First-principles data

1. Hf2Fe2IrRhAlIn (I212121): PET-OMat-S (machine-learned potential) bulk modulus 175 GPa
2. YInGaN3 (P21, no. 4), (100) face, film thickness 10.6 Å: DFT-PBEsol surface energy 1.6 J/m2
3. Rh3GeBi2 (Cm, no. 8), Cd-on-Bi substitution (Cd(Bi)), site fraction 1/12: PET-OMAD-S (machine-learned potential) substitution energy 0.6 eV
4. Ga6P2AsSb3 (P1, no. 1), neutral Ga vacancy (V(Ga)) (site 3 of 6), 24-atom simulation cell, with respect to the elemental phases: DFT-PBEsol (remark: doubtful) defect formation energy 2.3 eV
5. MgRuGa (I4mm, no. 107), (110) face, film thickness 9.0 Å: hybrid DFT (HSE06) work function 4.2 eV
6. 2H-TaS2, Sn-on-S substitution (Sn(S)), x_Sn = 25%: rVV10 density of states within about 0.4 eV of the Fermi level 0.626 states/eV per atom
7. Ta15Ru (Pm-3m, no. 221), neutral O at an interstitial site (O(i)), supercell of 32 atoms: DFT-PBEsol density of states within about 0.4 eV of the Fermi level 0.988 states/eV per atom
8. Rb2NaHoF6 (I4/m, no. 87), Y-on-Ho substitution (Y(Ho)), site fraction 1/4: DFT-PBEsol net spin moment of the cell 12 μB, largest spin moment on one atom 3.858 μB